First-principles data

Calculations on C24H8 (#36) with r2SCAN+rVV10 shifted to the HSE06 gap yield a refractive index for 589 nm light polarised parallel to the a-axis of 3.91, a RI at 589 nm (along b) of 2.35 and an index of refraction for c-polarized light (589 nm) of 3.82.

With r2SCAN+rVV10 shifted to the HSE06 gap, we obtain for C20H12Cl4N2 (#14) a principal refractive index at 589 nm (3° from a) of 1.67, a RI at 589 nm (along b) of 2.00 and a refractive index at 589 nm for light polarized nearly perpendicular to the ab plane of 2.49.

Calculations on Ba2ScWO6 (#12) with r2SCAN+U shifted to the HSE06 gap yield a RI at 589 nm (along b) of 2.21, a principal refractive index at 589 nm (9° from a) of 2.34 and a refractive index at 589 nm for light polarized nearly perpendicular to the ab plane of 2.37.

Calculations on Cs6Dy21S34Cl (C2/m) with r2SCAN+rVV10 shifted to the HSE06 gap yield a principal refractive index at 589 nm (6° from a) of 2.39, a RI at 589 nm (along b) of 2.39 and a refractive index at 589 nm for light polarized nearly perpendicular to the ab plane of 2.40.

Calculations on C10H8Cl2N2OPb (C2) with r2SCAN+rVV10 shifted to the HSE06 gap yield a RI at 589 nm (along b) of 1.87, a principal refractive index at 589 nm (30° from a) of 1.94 and a refractive index at 25° from [001] at a wavelength of 589 nm of 2.38.

Calculations on Ba2TiOF6 (#9) with r2SCAN shifted to the HSE06 gap yield an index of refraction for 589 nm light polarized perpendicular to the bc-plane of 1.61, a RI at 589 nm (along b) of 1.62 and an index of refraction for c-polarized light (589 nm) of 1.77.

With r2SCAN shifted to the HSE06 gap, we obtain for Rb2AuPuO6 (#139) an ordinary refractive index at 589 nm of 3.78 and an index of refraction for c-polarized light (589 nm) of 2.12.

With r2SCAN+U shifted to the HSE06 gap, we obtain for V4O5F7 (P1) a principal refractive index at 589 nm (43° from a) of 1.69, a refractive index at 27° from [001] at a wavelength of 589 nm of 2.05 and a real part of the refractive index at 589 nm with the electric field 47° off the b axis of 2.25.

With r2SCAN+rVV10 shifted to the HSE06 gap, we obtain for C12H8Cl2CoN4S2 (#2) a principal refractive index at 589 nm (35° from a) of 1.74, a refractive index at 20° from [001] at a wavelength of 589 nm of 1.94 and a real part of the refractive index at 589 nm with the electric field 37° off the b axis of 2.08.

Calculations on Pd2OF2 (P1) with r2SCAN shifted to the HSE06 gap yield a principal refractive index at 589 nm (26° from a) of 1.88, a refractive index at 31° from [001] at a wavelength of 589 nm of 2.43 and a real part of the refractive index at 589 nm with the electric field 26° off the b axis of 2.80.

With r2SCAN shifted to the HSE06 gap, we obtain for PuS2O9 (#2) a real part of the refractive index at 589 nm with the electric field 14° off the b axis of 1.72, a refractive index at 38° from [001] at a wavelength of 589 nm of 1.75 and a principal refractive index at 589 nm (44° from a) of 1.85.

Calculations on GaTeSe2 (#6) with r2SCAN+rVV10 shifted to the HSE06 gap yield a principal refractive index at 589 nm (4° from a) of 3.67, a RI at 589 nm (along b) of 3.91 and a refractive index at 589 nm for light polarized nearly perpendicular to the ab plane of 4.21.

With r2SCAN+rVV10 shifted to the HSE06 gap, we obtain for TlBa3US6 (#167) an ordinary refractive index at 589 nm of 2.56 and an index of refraction for c-polarized light (589 nm) of 2.64.

With r2SCAN shifted to the HSE06 gap, we obtain for Ba2Gd(BO3)2Cl (#11) a refractive index at 37° from [001] at a wavelength of 589 nm of 1.73, a RI at 589 nm (along b) of 1.79 and a principal refractive index at 589 nm (31° from a) of 1.80.

With r2SCAN shifted to the HSE06 gap, we obtain for K2Pd(SCN)4 (P21/c) a n (λ = 589 nm, E nearly ⊥ bc) of 1.78, a RI at 589 nm (along b) of 1.89 and a refractive index at 3° from [001] at a wavelength of 589 nm of 2.37.

With r2SCAN shifted to the HSE06 gap+SOC, we obtain for PbLu2S4 (Pnma) a refractive index for 589 nm light polarised parallel to the a-axis of 2.93, a RI at 589 nm (along b) of 2.93 and an index of refraction for c-polarized light (589 nm) of 2.94.

With r2SCAN shifted to the HSE06 gap, we obtain for CoInZrS3 (#63) a refractive index for 589 nm light polarised parallel to the a-axis of 3.87, a RI at 589 nm (along b) of 3.80 and an index of refraction for c-polarized light (589 nm) of 4.09.

Calculations on Mg2Al2Te5 (#164) with r2SCAN+rVV10 shifted to the HSE06 gap yield an ordinary refractive index at 589 nm of 2.89 and an index of refraction for c-polarized light (589 nm) of 3.18.

With r2SCAN shifted to the HSE06 gap, we obtain for Gd2W2O9 (#2) a principal refractive index at 589 nm (37° from a) of 2.12, a real part of the refractive index at 589 nm with the electric field 36° off the b axis of 2.23 and a refractive index at 36° from [001] at a wavelength of 589 nm of 2.31.

Calculations on BaHo2S4 (#62) with r2SCAN+rVV10 shifted to the HSE06 gap yield a refractive index for 589 nm light polarised parallel to the a-axis of 2.43, a RI at 589 nm (along b) of 2.49 and an index of refraction for c-polarized light (589 nm) of 2.47.

With r2SCAN+U shifted to the HSE06 gap, we obtain for CsNiGaF6 (P312) an ordinary refractive index at 589 nm of 1.45 and an index of refraction for c-polarized light (589 nm) of 1.44.

Calculations on KPmO2 (#166) with r2SCAN shifted to the HSE06 gap yield an ordinary refractive index at 589 nm of 1.90 and an index of refraction for c-polarized light (589 nm) of 1.80.

Calculations on La2MgRhO6 (P21/c) with r2SCAN shifted to the HSE06 gap yield a RI at 589 nm (along b) of 0.64, a refractive index at 54° from [001] at a wavelength of 589 nm of 0.69 and a principal refractive index at 589 nm (19° from a) of 1.21.

With r2SCAN+U shifted to the HSE06 gap, we obtain for NiVSbO6 (#163) an ordinary refractive index at 589 nm of 2.76 and an index of refraction for c-polarized light (589 nm) of 2.64.